Q: What does HSE06 give for Mg on Hf's site next to Si on Hf's site in HfO2 (Pca21) (charge -3, spin 1/2, about C1 symmetry, nucleus: Hf with 7 O at 2.08 to 2.21 Å, 3.3 Å from the atom with the most spin) (remark: the electron may be partly the host's own; the isotropic part lacks core polarization)?
A: The isotropic ¹⁷⁷Hf hyperfine coupling a is 8.10 MHz and the axial ¹⁷⁷Hf hyperfine coupling b (A∥ = a + 2b) is 0.63 MHz.

Task: estimate the PBEsol on HSE06 geometries result for F_O-F_O in zircon-type hafnium silicate (charge +1, spin 1/2, about C2 symmetry, nucleus: Hf with 8 O at 2.11 to 2.27 Å, 3.66 Å from the atom with the most spin, mean of 2 alike) (remark: this charge is never the stable one; the isotropic part lacks core polarization).
Answer: isotropic ¹⁷⁷Hf hyperfine coupling a 9.08 MHz and axial ¹⁷⁷Hf hyperfine coupling b (A∥ = a + 2b) 0.64 MHz